DFT results

Within r²SCAN, an In atom (bonded to 5 O; to 6 O without the defect; 3.82 Å from the defect) at interstitial H (charge -1; as a hydroxyl; nearest metals Ga at 2.5 Å, In at 2.7 Å, Zn at 3.0 Å, In at 3.4 Å and In at 3.5 Å) in amorphous InGaZnO4 (cooled at 270 K/ps) (remark: such values missed their lab check, which had only other elements; a learned potential made the glass; it may ionize in a larger cell; metals trap two of the electrons, and in HSE06 such forms are almost never as stable as charge +1) is found to have a quadrupole coupling C_Q of ¹¹⁵In of 202 MHz and a field-gradient asymmetry η of 0.72. the gas-phase reaction Al(CH3CH(CH2)CH3)2I → Al(CH3CH(CH2)CH3)2 + I was studied in PBE0-D3(BJ) (remark: not checked against measurements), where its reaction enthalpy at 298 K equals 360.1 kJ/mol and its reaction entropy at 298 K and 1 bar equals 132 J/(mol K). A surface O atom (bonded to Al, and to Si of the adsorbate; 1.0 Å above the adsorbate-free surface's top heavy atom) beside reacted SiHCl3 (split into Cl2HSi (on Al and O) and Cl (on Al)) on pristine (0001) facet of α-phase Al2O3 (adsorbate coverage of 0.73 per nm²) was studied in r2SCAN on r2SCAN+rVV10 geometries (remark: other products may be lower), where its Bader charge of O (ground state) equals -1.60 e and its Bader charge of O (with the core hole, counting its charge) equals -0.91 e. the bcc Mo(110) / FeB-type HfSi(010) junction (layers listed bottom to top, 10:2 commensurate supercell, up to 2.8% strain, close-packed directions misaligned by 4° between successive crystals) was studied in r²SCAN (remark: an idealized interface; a lower structure may exist), where its net Bader charge per area of the lower Mo equals -0.5 e/nm² and its net Bader charge per area of the upper HfSi equals 0.5 e/nm².